Simulation summary

α-niobium dioxide in I4_1/a, point defect P(O), on the 16f site with 3 Nb neighbours at a mean 2.04 Å | r2SCAN | Q_Bader(P), q = +1: -0.96 e | Q_Bader(P), q = 0: -1.03 e | Q_Bader(P), q = -1: -0.87 e
BiSbTe3 in P2/m, interstitial P, an ordered alloy | r²SCAN+rVV10 | Q_Bader(P), q = +3: -0.06 e | Q_Bader(P), q = -1: -0.52 e